r2SCAN run on normal Si-O bond in the near-interface region of the Si4O5N2/Si(001) stack, 1.4 Å into the amorphous Si4O5N2 from interface 1, total charge 0, reaction: among the atoms of Si-O + H2, a step that breaks H-H and forms Si-H and O-H (remark: one path at one site in one model; the products have a lower arrangement; not checked against measurements) finished: FS energy referenced to the separated reactants, neutral site and gas-phase H2 = 1.59 eV
RPBE run on an O vacancy near the interface of HfO2 on Si(001), 1.1 Å into the amorphous HfO2 from interface 1, the upper (001) face of Si against HfO2, total charge 0, reaction: the O vacancy + H2 → 2 H on its cations (remark: one path at one site in one model; the bonds that change differ from those named; not checked against measurements) finished: FS energy referenced to the separated reactants, neutral site and gas-phase H2 = 0.34 eV